First-principles data

## YPdGe [F-43m]
GGA-PBE results
remark: without LO-TO splitting
ω_max(Γ): 173 cm^-1

## FePtPdNi [Pmmm, No. 47]
MACE-MPA-0 (machine-learned potential) results
remark: without LO-TO splitting
ω_max(Γ): 214 cm^-1

## CoPt [P6₃/mmc, No. 194]
GGA-PBEsol results
remark: without LO-TO splitting
ω_max(Γ): 254 cm^-1

## L10 iron palladium [P4/mmm, No. 123]
MACE-MPA-0 (machine-learned potential) results
remark: without LO-TO splitting
ω_max(Γ): 208 cm^-1

## NaInF₄ [R3̄m, No. 166]
GGA-PBEsol results
remark: without LO-TO splitting
ω_max(Γ): 465 cm^-1

## Cd3MgCu2O6 [P31m]
PET-OMat-S (machine-learned potential) results
remark: without LO-TO splitting
ω_max(Γ): 523 cm^-1

## alpha-cuprous aluminum tetrachloride, -0.5% uniaxial strain along [001]
GGA-PBEsol results
remark: without LO-TO splitting
ω_max(Γ): 499 cm^-1

## zinc metasilicate [C2/m, No. 12], +1% uniaxial strain along [010]
GGA-PBE results
remark: without LO-TO splitting
ω_max(Γ): 879 cm^-1

## AlGaS₃ [R32, No. 155]
MACE-MPA-0 (machine-learned potential) results
remark: without LO-TO splitting
ω_max(Γ): 350 cm^-1

## In₂PAs [P4̄m2, No. 115]
GFN1-xTB (tight binding) results
remark: without LO-TO splitting
ω_max(Γ): 327 cm^-1

## cubic cadmium peroxide [Pa3̄, No. 205]
GGA-PBEsol results
remark: without LO-TO splitting
ω_max(Γ): 865 cm^-1

## Hf₃GeO₈ [P4̄m2, No. 115], on the lattice of Hf3ZrO8
GGA-PBEsol results
remark: without LO-TO splitting
ω_max(Γ): 687 cm^-1